Computed values

Task: estimate the r²SCAN+rVV10 result for a (010) slab of triclinic Cu2BiKS3 [P-1, No. 2].
Answer: ionisation energy 4.34 eV

Task: estimate the DFT-r2SCAN result for tetragonal BeCa2N2 [I4/mmm, No. 139].
Answer: net magnetization 0.00 μ_B/atom

Q: What does perturbation theory for the dielectric response (r²SCAN) give for 2H-WS2 [P63/mmc]?
A: The high-frequency dielectric constant ε_∞ used in the polaron model is 10.65.

Q: What does DFT-r2SCAN give for tetragonal bismuth antimonate [I4_1/a, No. 88]?
A: The heat of formation is -1.39 eV/atom.

Q: What does DFT-r2SCAN give for a (20-21) slab of hexagonal Au3Mg2Ba [P6/mmm, No. 191]?
A: The work function φ is 2.97 eV.

Q: What does DFT-HSE06 give for orthorhombic SnTi3O8 [Cmmm, No. 65]?
A: The calculated minimum direct band gap is 3.42 eV, the calculated E_g (with SOC) is 3.42 eV, the density is 5.03 g/cc and the E_hull (compound itself excluded from the hull) is 48 meV/atom.

Q: What does r²SCAN+U+rVV10 give for a (110) slab of tetragonal Mo2VO6 [P4_2/mnm, No. 136]?
A: The ionisation energy is 5.14 eV.

Q: What does DFT-r2SCAN give for a (201) slab of tetragonal Y5Si4 [P4_12_12, No. 92]?
A: The surface formation energy is 1.27 J/m^2.